Crystal	Space group	Method	Result
ZrFe4Cu	F-43m, no. 216	r2SCAN meta-GGA	nearest-neighbour Fe–Fe distance 2.42 angstrom; nearest-neighbour bond length d(Zr–Fe) 2.85 angstrom; nearest-neighbour bond length d(Fe–Cu) 2.86 angstrom
La2HfIr4Ge3	P-4m2, no. 115	r2SCAN meta-GGA	interband ε_2 at 0.5 eV 39; interband ε_2 at 0.75 eV 32; interband ε_2 at 1 eV 27; interband ε_2 at 1.25 eV 18; interband ε_2 at 1.5 eV 17; interband ε_2 at 2 eV 14
Y6Ni2N	P21/c, no. 14	r2SCAN meta-GGA	EFG tensor eigenvalue V_zz for Ni 4.83 ×10²¹ V/m²; EFG asymmetry parameter η at the Ni site 0.73; magnitude of C_Q(Ni) 18.9 MHz; max. NQR freq. (Ni) 10.3 MHz; EFG tensor eigenvalue V_zz for N -0.64 ×10²¹ V/m²; EFG asymmetry parameter η at the N site 0.27
OsO(PO4)	C2/c	r2SCAN meta-GGA	cohesive energy including spin-orbit coupling 5.33 eV/atom
Sr3La3Si4	Amm2, no. 38	r2SCAN meta-GGA	stiffness matrix element C44 26.2 GPa; stiffness matrix element C55 31.0 GPa; stiffness matrix element C66 32.7 GPa
Fe2Pt3Cu2	Cmmm	r2SCAN meta-GGA	nearest-neighbour Cu–Cu distance 2.34 angstrom; nearest-neighbour bond length d(Fe–Cu) 2.53 angstrom; nearest-neighbour bond length d(Pt–Cu) 2.63 angstrom; nearest-neighbour Pt–Pt distance 2.70 angstrom
Sr3AgIn3	C2/m, no. 12	r2SCAN meta-GGA	stiffness matrix element C46 2.7 GPa
N3S3F3	R-3, no. 148	r2SCAN meta-GGA	r²SCAN energy gap without spin-orbit interaction 4.37 eV